Simulation summary

| crystal | space group | theory | remark | E_mix (ref. Ti4TaNb2Al9 and Ti4TaMo2Al9, both Pmmm) [meV/atom] |
|---|---|---|---|---|
| Ti4TaNbMoAl9 | Pmmm | r²SCAN+rVV10 | doubtful: it includes the strain energy of another functional's geometry | -9.919 |